DFT results

Within HSE06, Hg5Al2Te8 (I-4m2) is found to have a smallest vertical energy difference, up to 5 eV, between the electron band and the next band near the conduction band edge in HSE06 of 0.45 eV. ordered In<sub>0.8</sub>Ga<sub>0.2</sub>N (P2<sub>1</sub>) (carriers: electrons) was studied in HSE06, where its smallest vertical energy difference, up to 5 eV, between the electron band and the next band near the conduction band edge in HSE06 equals 2.36 eV.